Simulation summary

GGA-PBEsol predicts that the (110) face of diamond-cubic germanium (10.1 Å film, hydrogen-capped) has a slab thickness between the outermost non-H nuclei of 7.951 Å and a minimum interatomic distance excluding H atoms of 2.441 Å.